Calculated properties

Y<sub>2</sub>MgIr<sub>3</sub>Ge<sub>4</sub> (space group #115) by r2SCAN -> colour CIELAB (L*) 73, colour CIELAB (a*) 6, colour CIELAB (b*) 6, colour CIELAB (C*) 9
Au<sub>3</sub>Sn<sub>2</sub>Bi<sub>2</sub> (space group #12) by r²SCAN+rVV10 -> colour CIELAB (L*) 86, colour CIELAB (a*) -1, colour CIELAB (b*) -1, colour CIELAB (C*) 1
Sr2AgAu3Ge4 (space group P-4m2) by r2SCAN -> colour CIELAB (L*) 76, colour CIELAB (a*) 6, colour CIELAB (b*) 14, colour CIELAB (C*) 15
BaZnSi (space group P63/mmc) by r2SCAN -> colour CIELAB (L*) 65, colour CIELAB (a*) 6, colour CIELAB (b*) -1, colour CIELAB (C*) 6
Ti2MoRu (space group P4/mmm) by r2SCAN -> colour CIELAB (L*) 81, colour CIELAB (a*) -2, colour CIELAB (b*) 1, colour CIELAB (C*) 2
Y2PdPt (space group Pmn21) by r2SCAN -> colour CIELAB (L*) 73, colour CIELAB (a*) 2, colour CIELAB (b*) 0.00, colour CIELAB (C*) 2
CaNbPd<sub>6</sub> (space group #123) by r2SCAN -> colour CIELAB (L*) 82, colour CIELAB (a*) 0.00, colour CIELAB (b*) 5, colour CIELAB (C*) 5
CuIn<sub>3</sub>Sn (space group #12) by r2SCAN -> colour CIELAB (L*) 93, colour CIELAB (a*) 0.00, colour CIELAB (b*) 0.00, colour CIELAB (C*) 0.00
Pd<sub>3</sub>CuAl<sub>4</sub> (space group #146) by r2SCAN -> colour CIELAB (L*) 74, colour CIELAB (a*) 3, colour CIELAB (b*) -7, colour CIELAB (C*) 8
Ti<sub>2</sub>MnIr<sub>2</sub>ZnAl<sub>2</sub> (space group #115) by r2SCAN -> colour CIELAB (L*) 78, colour CIELAB (a*) -1, colour CIELAB (b*) -3, colour CIELAB (C*) 3
Ti4GaAl (space group P4/mmm) by r2SCAN -> colour CIELAB (L*) 79, colour CIELAB (a*) 1, colour CIELAB (b*) 1, colour CIELAB (C*) 1
VGaAl<sub>2</sub> (space group #119) by r2SCAN -> colour CIELAB (L*) 78, colour CIELAB (a*) 0.00, colour CIELAB (b*) -2, colour CIELAB (C*) 2
La<sub>4</sub>Sb<sub>3</sub>N<sub>2</sub> (space group #12) by r²SCAN+rVV10 -> colour CIELAB (L*) 62, colour CIELAB (a*) 0.00, colour CIELAB (b*) -2, colour CIELAB (C*) 2
Ca<sub>2</sub>Mg (space group #139) by r2SCAN -> colour CIELAB (L*) 86, colour CIELAB (a*) 3, colour CIELAB (b*) 13, colour CIELAB (C*) 13
HfRh<sub>6</sub>Ge<sub>4</sub> (space group #187) by r2SCAN -> colour CIELAB (L*) 77, colour CIELAB (a*) 0.00, colour CIELAB (b*) 3, colour CIELAB (C*) 3
Y2FeB (space group R3m) by r²SCAN+rVV10 -> colour CIELAB (L*) 80, colour CIELAB (a*) -3, colour CIELAB (b*) 3, colour CIELAB (C*) 5
LaNiRhGa2 (space group P4/nmm) by r2SCAN -> colour CIELAB (L*) 80, colour CIELAB (a*) -2, colour CIELAB (b*) 4, colour CIELAB (C*) 5
La2Ru2Zn3 (space group C2/m) by r2SCAN -> colour CIELAB (L*) 77, colour CIELAB (a*) 1, colour CIELAB (b*) 0.00, colour CIELAB (C*) 1
Y<sub>3</sub>ScAl<sub>8</sub> (space group #160) by r2SCAN -> colour CIELAB (L*) 84, colour CIELAB (a*) -2, colour CIELAB (b*) 7, colour CIELAB (C*) 7
Sr<sub>2</sub>Au<sub>3</sub>Sn<sub>4</sub>Ge (space group #115) by r2SCAN -> colour CIELAB (L*) 78, colour CIELAB (a*) 0.00, colour CIELAB (b*) 1, colour CIELAB (C*) 1
Sc<sub>5</sub>As<sub>4</sub>P (space group #87) by r2SCAN -> colour CIELAB (L*) 71, colour CIELAB (a*) 0.00, colour CIELAB (b*) 2, colour CIELAB (C*) 2
Y<sub>3</sub>Ru<sub>2</sub>Ga<sub>9</sub> (space group #71) by r2SCAN -> colour CIELAB (L*) 79, colour CIELAB (a*) -1, colour CIELAB (b*) 2, colour CIELAB (C*) 2
Pd<sub>2</sub>Zn<sub>5</sub> (space group #127) by r2SCAN -> colour CIELAB (L*) 80, colour CIELAB (a*) 7, colour CIELAB (b*) 6, colour CIELAB (C*) 10
SrCa4Mg2 (space group Cmmm) by r2SCAN -> colour CIELAB (L*) 87, colour CIELAB (a*) 3, colour CIELAB (b*) 10, colour CIELAB (C*) 10